DFT results

scalar-relativistic r2SCAN predicts that an isolated neutral Mn–Se atom pair (lowest-lying electronic state obtained) has a highest occupied one-electron energy level at an internuclear separation of 0.25 Å of -3.01 eV, a highest occupied one-electron energy level at an internuclear separation of 0.3 Å of -4.20 eV, a highest occupied one-electron energy level at an internuclear separation of 0.35 Å of -1.80 eV, a highest occupied one-electron energy level at an internuclear separation of 0.4 Å of -2.59 eV, a highest occupied one-electron energy level at an internuclear separation of 0.45 Å of -2.35 eV and a highest occupied one-electron energy level at an internuclear separation of 0.5 Å of -2.08 eV. scalar-relativistic r2SCAN predicts that an isolated neutral Zn–Lu atom pair (lowest-lying electronic state obtained) has a highest occupied one-electron energy level at an internuclear separation of 2.4 Å of -3.69 eV, a highest occupied one-electron energy level at an internuclear separation of 2.6 Å of -3.50 eV and a highest occupied one-electron energy level at an internuclear separation of 2.8 Å of -3.34 eV. scalar-relativistic r2SCAN predicts that an isolated neutral Te–Hf atom pair (lowest-lying electronic state obtained) has a highest occupied one-electron energy level at an internuclear separation of 0.9 Å of -4.54 eV, a highest occupied one-electron energy level at an internuclear separation of 1 Å of -3.72 eV, a highest occupied one-electron energy level at an internuclear separation of 1.1 Å of -4.35 eV, a highest occupied one-electron energy level at an internuclear separation of 1.2 Å of -4.12 eV, a highest occupied one-electron energy level at an internuclear separation of 1.3 Å of -4.14 eV and a highest occupied one-electron energy level at an internuclear separation of 1.4 Å of -4.24 eV. scalar-relativistic r2SCAN predicts that an isolated neutral Br–Tl atom pair (lowest-lying electronic state obtained) has a highest occupied one-electron energy level at an internuclear separation of 1.4 Å of -4.06 eV, a highest occupied one-electron energy level at an internuclear separation of 1.5 Å of -4.26 eV, a highest occupied one-electron energy level at an internuclear separation of 1.6 Å of -4.49 eV, a highest occupied one-electron energy level at an internuclear separation of 1.8 Å of -5.01 eV, a highest occupied one-electron energy level at an internuclear separation of 2 Å of -5.57 eV and a highest occupied one-electron energy level at an internuclear separation of 2.2 Å of -6.06 eV.